crystal, symmetry, theory, result
triclinic KSb2Cl7, P-1, r2SCAN+rVV10, mh* at 8° from [1−1−1] 3.1 m0; mh* at 20° from [11−1] 6.0 m0; hole effective mass at 28 degrees from the crystallographic a direction 9.9 m0
orthorhombic LiTl2AgSe2, Ibam, r2SCAN+rVV10, mh* along c 0.33 m0; hole effective mass along the b axis 1.3 m0; mh* along a 1.5 m0
monoclinic Mn3SnO8, P2, r2SCAN+U, mh* along a 1.8 m0; mh* along c 8.1 m0; hole effective mass along the b axis 10 m0
rhombohedral Cs4PrAc3O8, R-3m, r2SCAN, ab-plane hole mass 1.3 m0; mh* along c 2.0 m0
SbH3SO4F6, P-1, r2SCAN+rVV10, hole effective mass at 30 degrees from the crystallographic a direction 37 m0
CsCoCl3·2H2O, Pcca, r2SCAN+U, mh* along a 2.7 m0; mh* along c 14 m0; hole effective mass along the b axis 21 m0
rhombohedral Na3Cr3GeSe8, R-3m, r2SCAN, ab-plane hole mass 0.67 m0; mh* along c 14 m0
monoclinic KTlFe2Cl8, C2/m, r2SCAN+U+rVV10, mh* at 3° from [101] 3.3 m0; hole effective mass along the b axis 6.5 m0; effective hole mass mh parallel to [10−1] 14 m0
monoclinic BaYb2Mo4O16, C2/c, r2SCAN, hole effective mass at 2° from the a* axis 3.4 m0; hole effective mass mh* at 2° from [001] 9.8 m0; hole effective mass along the b axis 28 m0
monoclinic Bi3AsS6, P21/m, r2SCAN+rVV10, hole effective mass along the b axis 0.97 m0; hole effective mass at 7 degrees from the crystallographic a direction 1.9 m0; hole effective mass at 7 degrees from the direction perpendicular to the ab plane 2.8 m0
orthorhombic SrLuCuSe3, Cmcm, r2SCAN, mh* along a 0.46 m0; mh* along c 0.94 m0; hole effective mass along the b axis 1.8 m0
NaRuO3, R-3, r2SCAN, ab-plane hole mass 1.1 m0
tetragonal Ce2CdN2Te2, P42/nmc, r2SCAN, ab-plane hole mass 0.45 m0; mh* along c 1.6 m0
6H-SrMnO3, -, r2SCAN+U, ab-plane hole mass 1.3 m0; mh* along c 3.4 m0
monoclinic InSBr, P21/c, r2SCAN+rVV10, hole effective mass at 7° from the a* axis 0.99 m0; hole effective mass along the b axis 2.9 m0; hole effective mass mh* at 7° from [001] 5.2 m0
tetragonal RbKCu2F8, I-4, r2SCAN, mh* along c 41 m0
BaIn4Se7, Pmn21, r2SCAN+rVV10, hole effective mass along the b axis 0.43 m0; mh* along c 4.4 m0; mh* along a 4.7 m0
TlOsO3, R-3, r2SCAN+rVV10, ab-plane hole mass 1.3 m0; mh* along c 9.1 m0
trigonal RbK2CmV2O8, P-3m1, r2SCAN, ab-plane hole mass 6.3 m0
ε-FeO(OH), Pmn21, r2SCAN+U, mh* along a 0.68 m0; hole effective mass along the b axis 2.1 m0; mh* along c 2.8 m0
Li4BeBr6, Cc, r2SCAN+rVV10, hole effective mass at 2 degrees from the crystallographic a direction 0.99 m0; hole effective mass along the b axis 2.5 m0; hole effective mass at 2 degrees from the direction perpendicular to the ab plane 12 m0
Cu3TaTeSe3, R3m, r2SCAN, ab-plane hole mass 0.77 m0; mh* along c 0.61 m0
trigonal Cs2AgLaI6, P-3m1, r2SCAN+rVV10, ab-plane hole mass 1.3 m0; mh* along c 4.6 m0
RbKS, Pnma, r2SCAN+rVV10, hole effective mass along the b axis 1.6 m0; mh* along a 5.9 m0; mh* along c 9.4 m0
monoclinic Tl2Cu(SeO3)2, C2/m, r2SCAN+rVV10, hole effective mass along the b axis 2.5 m0; hole effective mass at 11 degrees from the direction perpendicular to the ab plane 3.4 m0
tetragonal LaPuO2Te, I4mm, r2SCAN, ab-plane hole mass 9.3 m0; mh* along c 6.3 m0
triclinic Co2Mn3Ti(PO4)6, P1, r2SCAN+U, hole effective mass at 11 degrees from the direction perpendicular to the ab plane 5.2 m0; mh* at 15° from [1−11] 20 m0; hole effective mass at 23 degrees from the crystallographic a direction 39 m0
monoclinic Na2In(CO3)(PO4), P21/m, r2SCAN, mh* along a 10 m0
monoclinic Ba2GeO4, P21/c, r2SCAN, hole effective mass along the b axis 2.8 m0; hole effective mass at 25° from the a* axis 4.3 m0; hole effective mass mh* at 25° from [001] 21 m0
Rb2LiPdF6, I4/mmm, r2SCAN, ab-plane hole mass 11 m0; mh* along c 3.2 m0
CdI2-type VI2, -, r2SCAN+U+rVV10, ab-plane hole mass 4.6 m0; mh* along c 7.4 m0
monoclinic La2MnZrS6, P21/c, r2SCAN, hole effective mass mh* at 15° from [001] 2.0 m0; hole effective mass along the b axis 4.3 m0; hole effective mass at 15° from the a* axis 5.8 m0